Simulation summary

Q: What does r²SCAN+U give for post-perovskite diiron trioxide?
A: The average Bader volume per Fe atom is 7.5 Å3 and the average Bader volume per O atom is 10.9 Å3.

Task: estimate the r2SCAN result for tetragonal NiCuZn2 [P4/mmm, no. 123].
Answer: average Bader volume per Ni atom 12.1 Å3, average Bader volume per Cu atom 12.6 Å3 and average Bader volume per Zn atom 11.7 Å3

Q: What does r²SCAN+rVV10 give for orthorhombic lead disulfide [Pnnm, no. 58]?
A: The average Bader volume per Pb atom is 25.7 Å3 and the average Bader volume per S atom is 28.4 Å3.

Q: What does r²SCAN+U give for BaYbFe4O7 [P21]?
A: The average Bader volume per Ba atom is 24.1 Å3, the average Bader volume per Yb atom is 12.6 Å3, the average Bader volume per Fe atom is 10.7 Å3 and the average Bader volume per O atom is 14.2 Å3.

Q: What does r2SCAN give for Na2PtCl6 [P21/c]?
A: The average Bader volume per Na atom is 9.8 Å3, the average Bader volume per Pt atom is 14.3 Å3 and the average Bader volume per Cl atom is 29.4 Å3.

Q: What does r2SCAN give for monoclinic neodymium pyrosilicate [P2_1/c, no. 14]?
A: The average Bader volume per Nd atom is 16.1 Å3, the average Bader volume per Si atom is 2.8 Å3 and the average Bader volume per O atom is 14.1 Å3.

Q: What does r2SCAN give for rhombohedral MgNi3 [R-3m, no. 166]?
A: The average Bader volume per Mg atom is 5.7 Å3 and the average Bader volume per Ni atom is 14.9 Å3.

Q: What does r2SCAN give for tetragonal NiPd6Pt [P4/mmm, no. 123]?
A: The average Bader volume per Ni atom is 11.1 Å3, the average Bader volume per Pd atom is 14.7 Å3 and the average Bader volume per Pt atom is 16.9 Å3.